Simulation summary

Formula & Symmetry & Functional & Result \\
\hline
monoclinic Sr₆IrN & C2/m & r2SCAN+rVV10 & average Bader volume of Sr 36.5 Å³; average Bader volume of Ir 56.9 Å³; average Bader volume of N 23.5 Å³ \\
cubic SrLaAg₂ & Fm3̄m & r2SCAN & average Bader volume of Sr 20.0 Å³; average Bader volume of La 26.3 Å³; average Bader volume of Ag 33.3 Å³ \\
orthorhombic SrNiGa₄ & Cmcm & r2SCAN & average Bader volume of Sr 17.5 Å³; average Bader volume of Ni 15.3 Å³; average Bader volume of Ga 19.4 Å³ \\
tetragonal Zr₂NiIr₂CuAl₂ & P4̄m2 & r2SCAN & average Bader volume of Zr 12.3 Å³; average Bader volume of Ni 14.8 Å³; average Bader volume of Ir 26.8 Å³; average Bader volume of Cu 14.6 Å³; average Bader volume of Al 7.6 Å³ \\
monoclinic ScHf₃Zr₂N₆ & C2/m & r2SCAN & average Bader volume of Sc 8.9 Å³; average Bader volume of Hf 10.9 Å³; average Bader volume of Zr 11.8 Å³; average Bader volume of N 12.6 Å³ \\
monoclinic Ba₂CeZrS₆ & P2₁/c & r2SCAN+rVV10 & average Bader volume of Ba 27.0 Å³; average Bader volume of Ce 18.0 Å³; average Bader volume of Zr 12.4 Å³; average Bader volume of S 30.2 Å³ \\
tetragonal ScHf₂Ga₂ & P4/mbm & r2SCAN & average Bader volume of Sc 12.4 Å³; average Bader volume of Hf 18.9 Å³; average Bader volume of Ga 23.5 Å³ \\
cubic LiTaFeGe & F4̄3m & r2SCAN & average Bader volume of Li 2.7 Å³; average Bader volume of Ta 15.6 Å³; average Bader volume of Fe 14.2 Å³; average Bader volume of Ge 17.7 Å³ \\